{"compound": "cubic diamond (carbon)", "system": "O_C-N_C complex, charge 0, spin 1/2, about Cs symmetry, nucleus: C with 4 C at 1.49 to 1.55 Å, 1.49 Å from the atom with the most spin", "method": "PBEsol on HSE06 geometries", "isotropic ¹³C hyperfine coupling a [MHz]": -14.0, "axial ¹³C hyperfine coupling b (A∥ = a + 2b) [MHz]": 1.07, "net spin on the atom (in its Voronoi cell) [electrons]": 0.001}